The (10-10) surface of InZr3F13 [P-3m1] was studied in r²SCAN+rVV10, where its surface energy γ equals 0.37 J/m^2.
A (104)-oriented surface of Ni3Pd4Ag [P4/mmm] was studied in r2SCAN, where its surface energy γ equals 1.42 J/m^2.
Within r2SCAN, the (101) surface of MgRu2O6 [P42/mnm] is found to have a surface energy γ of 1.34 J/m^2.
Within r2SCAN, a (20-1)-oriented surface of K3Sr5Nb4V4O24 [C2] (remark: may be polar) is found to have a surface energy γ of 1.13 J/m^2.
The (113) surface of NaCa3Mn8Si8 [P4/mmm] was studied in PBEsol, where its surface energy γ equals 1.49 J/m^2.
Within r2SCAN, a (311)-oriented surface of Ni2Pd7Sb [C2/m] is found to have a surface energy γ of 1.28 J/m^2.
The (001) surface of ErScO3 [Pnma] was studied in r2SCAN, where its surface energy γ equals 1.63 J/m^2.
Within r2SCAN, a (211)-oriented surface of Cs4AgAu3 [Im-3m] is found to have a surface energy γ of 0.20 J/m^2.
Within r2SCAN, a (10-12)-oriented surface of Zr2TiC3 [P-3m1] is found to have a surface energy γ of 1.67 J/m^2.
Within r²SCAN+U, a (111)-oriented surface of NaCr2W2OF11 [C2] (remark: may be polar) is found to have a surface energy γ of 0.81 J/m^2.
A (001)-oriented surface of SrPb(SeO4)2 [I-4] was studied in r2SCAN, where its surface energy γ equals 0.41 J/m^2.
A (102)-oriented surface of LiCu3Ga4S8 [P-4] was studied in r2SCAN, where its surface energy γ equals 0.62 J/m^2.
Within r2SCAN, a (114)-oriented surface of K4CdSF4 [I4/mmm] (remark: perhaps lowered by a distortion) is found to have a surface energy γ of 0.30 J/m^2.
The (103) surface of SrAg2Se2 [I41/amd] was studied in r2SCAN, where its surface energy γ equals 0.44 J/m^2.
Within PBEsol, a (11-21)-oriented surface of Ti2Mn3Al [P6_3/mmc] (no spin) is found to have a surface energy γ of 2.90 J/m^2.
Within r2SCAN, a (151)-oriented surface of Hg2CdF6 [Cmce] (remark: perhaps lowered by a distortion) is found to have a surface energy γ of 0.45 J/m^2.